1. HfZrO4 (hafnium zirconate) (Pc), N_O–W_Hf, polar orthorhombic phase, Hf and Zr in alternate (001) planes, charge 0, spin 1/2, on the O site with 2 Hf and 1 Zr at a mean 2.11 Å, about C1 symmetry, nucleus: Hf with 7 O at 2.02 to 2.31 Å, 3.77 Å from the atom with the most spin: HSE06 hybrid DFT (remark: hardly checked against measurements for such a metal; the isotropic part lacks core polarization) smallest-magnitude principal value of the ¹⁷⁷Hf hyperfine tensor 2.38 MHz, hafnium-177 hyperfine interaction tensor eigenvalue with the middle absolute value 2.67 MHz, ¹⁷⁷Hf A-tensor eigenvalue of largest magnitude 4.60 MHz
2. monoclinic hafnium dioxide (P2_1/c), F_O–Nb_Hf, charge 0, spin 1, on the O site with 3 Hf at a mean 2.08 Å, about C1 symmetry, nucleus: Hf with 7 O at 2.04 to 2.26 Å, 3.33 Å from the atom with the most spin: HSE06 hybrid DFT (remark: hardly checked against measurements for such a metal; the isotropic part lacks core polarization) smallest-magnitude principal value of the ¹⁷⁷Hf hyperfine tensor 3.33 MHz, hafnium-177 hyperfine interaction tensor eigenvalue with the middle absolute value 3.55 MHz, ¹⁷⁷Hf A-tensor eigenvalue of largest magnitude 3.71 MHz